Compound	Symmetry	Theory	Result
RhZrSb	No. 216	r²SCAN+rVV10	D_calc 8.48 g/cm³; energy above the convex hull of competing phases -296 meV/atom; energy of cohesion 6.00 eV/atom
Co₂₃Hf₆	No. 225	DFT-r2SCAN	compression modulus 181 GPa